LDA run on Ca2Pd3Sb (P63/mmc) finished: theoretical Eg = 0.00 eV
MS0 run on ScTe (P63/mmc), Cl at the Te position (site 2 of 2), on 1 of 16 sublattice sites finished: ΔE_sub = 0.39 eV
rVV10 run on Pb3CdSSe3 (Imm2) (remark: doubtful) finished: electron effective mass = 0.22 mₑ
LDA run on anorpiment (As2S3) finished: theoretical largest energy gap near the Fermi level = 1.446 eV, theoretical highest occupied to lowest unoccupied eigenvalue gap = 1.446 eV; vs experiment: As2S3 (amorphous, glass): band gap = 2.5 eV
HSE06+D3 run on CuTeSeCl (P21/c), ultrathin sheet, 1L finished: electron affinity = 3.84 eV
r²SCAN+rVV10 run on ZrTe3 (P21/m), S at the Te position (site 1 of 3), on 1 of 24 sublattice sites finished: DOS within ~0.4 eV of EF = 0.241 states/eV per atom
PBEsol run on (001) Ni3Sn surface (Pmmn), film thickness 4.5 Å finished: workfunction = 4.68 eV
r2SCAN run on alpha-Ta2C, Bi at the Ta position, on 1 of 18 sublattice sites finished: lattice constant a = 3.112 Å, lattice constant c = 5.023 Å, average distance from the dopant site to its 3 nearest neighbors = 2.534 Å, change in cell volume per atom = 1.738 %
rVV10 run on Sn2InSbTe5 (P21) finished: ΔHf = -0.21 eV/atom
HSE06 run on (001) Sc6Ru5Co surface (Immm), film thickness 13.4 Å finished: theoretical Eg = 0.00 eV
HSE06 run on (110) Sc3PdNi2 surface (P4/mmm), film thickness 4.5 Å finished: workfunction = 3.17 eV
LDA run on Ag2CuPTe4 (I-4), neutral Ag vacancy (site 2 of 2), 32-atom cell, from the pure elements (remark: doubtful: it includes the strain energy of another functional's geometry) finished: defect formation enthalpy ΔHf = 0.37 eV
PET-OMat-S (machine-learned potential) run on Pb6CdTe7 (I4/mmm), neutral Pb vacancy (site 3 of 3), 28-atom cell, from the pure elements finished: defect formation enthalpy ΔHf = 1.96 eV
HSE06 run on CaTi2O4 (Cmcm), Gd at the Ti position, on 1 of 12 sublattice sites finished: DOS within ~0.4 eV of EF = 0.000 states/eV per atom, total spin moment per cell = 6 μB, largest local spin magnetic moment μ_spin = 6.882 μB
MACE-MPA-0 (machine-learned potential) run on Sc8CS4 (R-3m), neutral vacancy on the S sublattice (site 2 of 2), relative to the pure elements, supercell of 26 atoms finished: defect formation enthalpy ΔHf = 4.12 eV
HSE06 run on Mg3N2 (Ia-3), Cr substituting for Mg, 1 in 24 finished: ΔE_sub = 1.34 eV
r2SCAN run on (110) NiB surface (I41/amd), film thickness 6.2 Å finished: theoretical Eg = 0.00 eV; vs experiment: bulk NiB (Cmcm): band gap = 0 eV (metallic, no gap)
r²SCAN+rVV10 run on BaVF6 (R-3m), (11-20) surface, 7.4 Å film finished: magnetic moment per atom = 0.12 μB per atom
PBEsol run on Rb2In2As2O (C2/m), (010) surface, 4.3 Å film finished: specific surface energy = 0.47 J m⁻²
SevenNet-0 (machine-learned potential) run on Al (I4/mmm), substitutional Mg atom, on 1 of 36 sublattice sites finished: ΔE_sub = 0.12 eV
HISS run on Zr5Sn3P (P63/mcm), Bi at the P position, on 1 of 4 sublattice sites finished: DOS within ~0.4 eV of EF = 0.374 states/eV per atom
HSE06+D3 run on RhSbSe4 (C2/m), ultrathin sheet, 1L finished: theoretical Eg^dir = 1.605 eV
r²SCAN+rVV10 run on CaMgS2O8 (P-3m1), Cu at the Mg position, on 1 of 6 sublattice sites (remark: doubtful: it includes the strain energy of another functional's geometry) finished: ΔE_sub = 6.27 eV
HSE06 run on ZrNbTe4 (P-3m1), Cr at the Nb position, on 1 of 4 sublattice sites finished: DOS within ~0.4 eV of EF = 0.237 states/eV per atom, near-EF spin polarization = 23.80 %, total spin moment per cell = 4.948 μB, largest local spin magnetic moment μ_spin = 3.470 μB
rev-vdW-DF2 run on Mn5Si3-type Zr5Si3, Bi at the Zr position (8-fold site), doped with 5% bismuth finished: DOS within ~0.4 eV of EF = 0.582 states/eV per atom
LDA run on ordered GaTe0.5S0.5 (C2/m), ultrathin sheet, 1L (remark: doubtful) finished: hole effective mass (harmonic mean over directions) = 3.053 mₑ
HISS run on Ta3ReS6Se2 (Cm), P substituting for Se, 1 in 4 finished: DOS within ~0.4 eV of EF = 0.216 states/eV per atom
r²SCAN+rVV10 run on InCrBF6 (P1) finished: theoretical largest energy gap near the Fermi level = 1.742 eV, theoretical highest occupied to lowest unoccupied eigenvalue gap = 1.742 eV
MS-B86bl run on Sc2RhIn8 (P4/mmm), neutral vacancy on the In sublattice (site 3 of 3), 33-atom supercell finished: DOS within ~0.4 eV of EF = 0.395 states/eV per atom
SCAN+rVV10 run on In3Al3B2N8 (Cmm2), Pb at the In position (site 2 of 2), on 1 of 6 sublattice sites finished: theoretical highest occupied to lowest unoccupied eigenvalue gap = 0.000 eV
SCAN run on ZrTi3Ge2 (Fmm2) finished: DOS within ~0.4 eV of EF = 0.952 states/eV per atom
r2SCAN run on Ti5Mo (P-1) finished: lattice constant a = 2.871 Å, length of lattice vector b = 5.425 Å, lattice constant c = 6.926 Å